Formula  Functional  Result
CsICl$_{2}$(0001) on WSe$_{2}$(0001)  r2SCAN+rVV10  work of separation 0.170 J/m²; shortest distance across 3.34 Å; interface dipole 0.244 eV
Al(111) on Tm(0001)  r2SCAN+rVV10  work of separation 2.72 J/m²; shortest distance across 2.86 Å; contact potential 0.699 eV